Relaxed structures from a DFT study of the etch step (*Si)GeHF2 → *SiF + GeHF(g) (GeHF leaving) on Si(111), with one H on each top Si atom

They can include metastable forms and reference structures, such as a clean host or a free molecule. Learned potentials proposed many of the starting structures, and made any amorphous part.

A molecule (1 F, 1 Ge and 1 H atoms), relaxed in r2SCAN+rVV10:
3
pbc="F F F"
Ge 0.389 0.525 -0.395
H -0.579 0.69 0.871
F 0.19 -1.215 -0.476
